First-principles data

compound & symmetry & functional & conduction-band density-of-states effective mass [mₑ] & NC (300 K) [per cm³] & energy offset of the next same-spin conduction band [eV] & energy of the opposite-spin conduction band minimum above the CBM [eV] & effective mass of a hole (m*h) [mₑ] & m*_DOS,h [mₑ] \\
\hline
Br8CsGe2Mn & P-1, No. 2 & r²SCAN+U+rVV10 & 2.8 & 1.2e+20 & 2.95 & 2.61 & 2.5 & 2.3 \\